According to harmonic transition-state theory on optB88-vdW//rev-vdW-DF2, dissociation of adsorbed AlH2I into AlH2* and I* on Al-terminated NiAl(100) (remark: the same calculation in rev-vdW-DF2 missed its lab check on barriers) has a log10 of the forward rate constant in s⁻¹ (200 °C) of 11.8, a log10 of the forward rate constant in s⁻¹ (300 °C) of 11.9, a log10 of the forward rate constant in s⁻¹ (400 °C) of 11.9, a log10 of the backward rate constant in s⁻¹ (300 °C, per site at unit coverages) of 8.2 and a log10 of the reaction probability per collision from the gas (300 °C) of 0.0.
According to harmonic transition-state theory on rev-vdW-DF2, the reaction Mo(CH2CHCH2)Cp(CO)2* → Mo(CH2CCH2)Cp(CO)2* + H* on Mo(321) (remark: this method missed its lab check on barriers; an adsorbate's ring lies on the surface, and has nearly left its metal; the barrier may be too low, as DFT didn't follow the whole path; the barrier may be far too high, as the path may not begin at the reactant's lowest pose) has a log10 of the forward rate constant in s⁻¹ (200 °C) of 4.5, a log10 of the forward rate constant in s⁻¹ (300 °C) of 6.1 and a log10 of the forward rate constant in s⁻¹ (400 °C) of 7.1.
According to harmonic transition-state theory on rev-vdW-DF2, dissociation of adsorbed CH3CH2CH2 into CH3CHCH2* and H* on Al-terminated Ni2Al3(10-11) (remark: this method missed its lab check on barriers) has a log10 of the forward rate constant in s⁻¹ (200 °C) of 3.0, a log10 of the forward rate constant in s⁻¹ (300 °C) of 4.8, a log10 of the forward rate constant in s⁻¹ (400 °C) of 6.0 and a log10 of the backward rate constant in s⁻¹ (300 °C, per site at unit coverages) of 2.5.
At the harmonic transition-state theory on optB88-vdW//rev-vdW-DF2 level, the reaction SiClCH3* → SiCH3* + Cl* on Si-terminated Mo5Si3(110) (remark: the same calculation in rev-vdW-DF2 missed its lab check on barriers) shows a log10 of the forward rate constant in s⁻¹ (200 °C) of 4.8, a log10 of the forward rate constant in s⁻¹ (300 °C) of 6.2, a log10 of the forward rate constant in s⁻¹ (400 °C) of 7.2 and a log10 of the backward rate constant in s⁻¹ (300 °C, per site at unit coverages) of 3.3.
According to harmonic transition-state theory on rev-vdW-DF2, the reaction H2O* + F* → HF* + OH* on Ir(100) (remark: this method missed its lab check on barriers; a lower minimum lies just before the saddle) has a log10 of the forward rate constant in s⁻¹ (200 °C, per site at unit coverages) of 13.0, a log10 of the forward rate constant in s⁻¹ (300 °C, per site at unit coverages) of 13.0 and a log10 of the forward rate constant in s⁻¹ (400 °C, per site at unit coverages) of 12.7.
According to harmonic transition-state theory on rev-vdW-DF2, SiH(CH3)3* → Si(CH3)3* + H* on Ru(0001) at an hfac precoverage of 1.3 nm⁻² (1.59 nm² cell, hfac: hexafluoroacetylacetonate) (remark: this method missed its lab check on clean surfaces' barriers; an adsorbed state may be short-lived; it may split as it lands; no saddle was found on the path; may be too fast, as any rise to the separated fragments isn't counted) has a log10 of the forward rate constant in s⁻¹ (200 °C) of 12.8, a log10 of the forward rate constant in s⁻¹ (300 °C) of 12.9 and a log10 of the forward rate constant in s⁻¹ (400 °C) of 12.9.
According to harmonic transition-state theory on r2SCAN+rVV10//rev-vdW-DF2, the SiH3CH3* → CH3* + SiH3* step on a mixed Co/Si-terminated CoSi(100) slab carrying 2.6 co-adsorbed acac per nm² (1.56 nm² cell, acac: acetylacetonate) (remark: the same calculation in rev-vdW-DF2 missed its lab check on clean surfaces' barriers; no saddle, and the path may rise further; the slab's lower magnetic state isn't used) has a log10 of the forward rate constant in s⁻¹ (200 °C) of 0.5, a log10 of the forward rate constant in s⁻¹ (300 °C) of 2.2, a log10 of the forward rate constant in s⁻¹ (400 °C) of 3.3, a log10 of the backward rate constant in s⁻¹ (300 °C, per site at unit coverages) of 9.3 and a log10 of the reaction probability per collision from the gas (300 °C, if the layer doesn't block it) of -10.1.
At the harmonic transition-state theory on optB88-vdW//rev-vdW-DF2 level, *Hf(NH2)I3 → *Hf(NH2)I2 + *I on the Hf/N-terminated HfN(100) facet (remark: the same calculation in rev-vdW-DF2 missed its lab check on barriers) shows a log10 of the forward rate constant in s⁻¹ (200 °C) of 6.3, a log10 of the forward rate constant in s⁻¹ (300 °C) of 7.4, a log10 of the forward rate constant in s⁻¹ (400 °C) of 8.2 and a log10 of the backward rate constant in s⁻¹ (300 °C, per site at unit coverages) of 11.3.
At the harmonic transition-state theory on r2SCAN+rVV10//rev-vdW-DF2 level, the reaction Co(iPr-dad)2* → Co(CH3CH(CH3)NCHCNCH(CH3)CH3)(iPr-dad)* + H* on Co/Si-terminated CoSi2(110) (iPr-dad: 1,4-diisopropyl-1,4-diazabutadiene) (remark: the same calculation in rev-vdW-DF2 missed its lab check on barriers) shows a log10 of the forward rate constant in s⁻¹ (200 °C) of 4.4, a log10 of the forward rate constant in s⁻¹ (300 °C) of 5.7, a log10 of the forward rate constant in s⁻¹ (400 °C) of 6.6, a log10 of the backward rate constant in s⁻¹ (300 °C, per site at unit coverages) of -12.6 and a log10 of the reaction probability per collision from the gas (300 °C) of -0.4.
At the harmonic transition-state theory on rev-vdW-DF2 level, the step Al(CH3)Cl* → AlCl* + CH3* on the θ phase of CuAl2, (101) facet, Al/Cu-terminated (remark: this method missed its lab check on barriers) shows a log10 of the forward rate constant in s⁻¹ (200 °C) of 5.0, a log10 of the forward rate constant in s⁻¹ (300 °C) of 6.2, a log10 of the forward rate constant in s⁻¹ (400 °C) of 7.0 and a log10 of the backward rate constant in s⁻¹ (300 °C, per site at unit coverages) of 7.0.
At the harmonic transition-state theory on RPBE//rev-vdW-DF2 level, acac ligand detachment from Rh(acac)3* to give Rh(acac)2* + acac* on Rh(211) with B preadsorbed at 11.2 × 10¹⁴ atoms/cm² (1.78 nm² cell, acac: acetylacetonate) (remark: the surface itself rearranges; DFT didn't follow the whole path; may be too fast, as any rise to the separated fragments isn't counted; the reactant is unbound in this method, so this means little) shows a log10 of the forward rate constant in s⁻¹ (200 °C) of -5.7, a log10 of the forward rate constant in s⁻¹ (300 °C) of -2.4 and a log10 of the forward rate constant in s⁻¹ (400 °C) of 0.0.
According to harmonic transition-state theory on RPBE//rev-vdW-DF2, the reaction Ni(cyclo[CCHCHCHCH])(CH2CHCH2)* → Ni(CH2CHCH2)* + cyclo[CCHCHCHCH]* on Ni/Si-terminated NiSi(010) (axes b < a < c) (remark: an adsorbate's ring lies on the surface, and has nearly left its metal) has a log10 of the forward rate constant in s⁻¹ (200 °C) of 8.9, a log10 of the forward rate constant in s⁻¹ (300 °C) of 9.6 and a log10 of the forward rate constant in s⁻¹ (400 °C) of 10.1.
According to harmonic transition-state theory on r2SCAN+rVV10//rev-vdW-DF2, the reaction Al(C2H5)(Cp)* → Al(Cp)* + C2H5* on Al/Cu-terminated η2-CuAl(001) (axes b < c < a) (remark: the same calculation in rev-vdW-DF2 missed its lab check on barriers) has a log10 of the forward rate constant in s⁻¹ (200 °C) of 10.5, a log10 of the forward rate constant in s⁻¹ (300 °C) of 11.1, a log10 of the forward rate constant in s⁻¹ (400 °C) of 11.5 and a log10 of the backward rate constant in s⁻¹ (300 °C, per site at unit coverages) of 9.5.
According to harmonic transition-state theory on rev-vdW-DF2, cyclo[CH2CH2CH2CH2CH](ads) → cyclo[CH2CH2CH2CHCH](ads) + H(ads) on Si/Ti-terminated TiSi2(131) (C54 structure, axes a < b < c) (remark: this method missed its lab check on barriers) has a log10 of the forward rate constant in s⁻¹ (200 °C) of 8.0, a log10 of the forward rate constant in s⁻¹ (300 °C) of 9.1, a log10 of the forward rate constant in s⁻¹ (400 °C) of 9.9 and a log10 of the backward rate constant in s⁻¹ (300 °C, per site at unit coverages) of 10.1.
At the harmonic transition-state theory on RPBE//rev-vdW-DF2 level, *Al(C2H5)F → *Al(C2H5) + *F on the Al/Ru-terminated RuAl(110) facet shows a log10 of the forward rate constant in s⁻¹ (200 °C) of 8.6, a log10 of the forward rate constant in s⁻¹ (300 °C) of 9.6, a log10 of the forward rate constant in s⁻¹ (400 °C) of 10.2 and a log10 of the backward rate constant in s⁻¹ (300 °C, per site at unit coverages) of 13.1.
At the harmonic transition-state theory on rev-vdW-DF2 level, cyclo[CH2CH2CH2CH2CH2]_ads → cyclo[CH2CH2CH2CH2CH]_ads + H_ads at the Si/Ti-terminated Ti5Si3(0001) surface (remark: this method missed its lab check on barriers; the program warned about an electronic state) shows a log10 of the forward rate constant in s⁻¹ (200 °C) of 11.7, a log10 of the forward rate constant in s⁻¹ (300 °C) of 11.9, a log10 of the forward rate constant in s⁻¹ (400 °C) of 12.1, a log10 of the backward rate constant in s⁻¹ (300 °C, per site at unit coverages) of -5.7 and a log10 of the reaction probability per collision from the gas (300 °C) of -0.2.